compound; symmetry; system; theory; remark; electron affinity [eV]
rhombohedral Bi2Se3; No. 166; two-dimensional crystal, thickness of 2 layers; PBE+D3; -; 5.1
Al4Ga2Se3Te3; -; two-dimensional crystal; DFT (LDA); doubtful; 3.6